First-principles data

hexagonal La2O3 (P-3m1), (Al_La–N_O) defect complex, charge -1, on the O site with 4 La at 2.37 to 2.45 Å, atom: N with 1 Al at 1.86 Å and 3 La at 2.42 to 2.51 Å, part of the defect by HSE06 ΔSCF on r2SCAN geometries (remark: such values missed their lab check) -> N 1s BE shift referenced to the nitrogen-on-oxygen defect with charge -1 0.24 eV
AlN, (Hf_Al–Hf_Al) defect complex, charge -2, atom: N with 2 Al at 1.76 to 1.83 Å and 2 Hf at 2.10 Å, 2.1 Å from the defect by PBEsol ΔSCF on r2SCAN geometries (remark: such values missed their lab check; less sure, as charge may have moved towards the hole) -> N 1s binding energy shift with respect to the pristine bulk -2.17 eV
GaN/Si3N4 heterostructure formed on the polar surfaces of GaN, N atom (bonded to 3 Ga at 1.81 to 1.88 Å; 3.0 Å from the defect's centre; 1.0 Å into the GaN from the interface at the N face (000-1) of GaN) at an N vacancy (charge +1; 3.3 Å into the GaN from the interface at the N face (000-1) of GaN) in a stack by HSE06 ΔSCF (remark: atoms' shifts narrowly missed their lab check; one small model of the interface) -> N 1s XPS chemical shift relative to the average binding energy inside defect-free GaN -0.16 eV
hydroxylated β-Ga2O3(010) (5.8 terminal OH/nm², 5.8 bridging OH/nm²), N atom (in C6H18N3Ti; bonded to 2 C and Ti; one of 2 alike) of the adsorbed product of the step O-H* + Ti(NMe2)4 → O-Ti(NMe2)3* + HNMe2, coverage 0.73 per nm² by r2SCAN ΔSCF on r2SCAN+rVV10 geometries (remark: not checked against measurements; the product may have lower forms) -> shift in nitrogen 1s binding energy from that of nitrogen bonded to 2 C and Ti in gaseous tetrakis(dimethylamino)titanium -0.16 eV, initial-state part of the N 1s shift (relative to N bonded to 2 C and Ti in gaseous Ti(NMe2)4) 0.80 eV, final-state (screening) part of the N 1s shift (relative to N bonded to 2 C and Ti in gaseous Ti(NMe2)4) -0.96 eV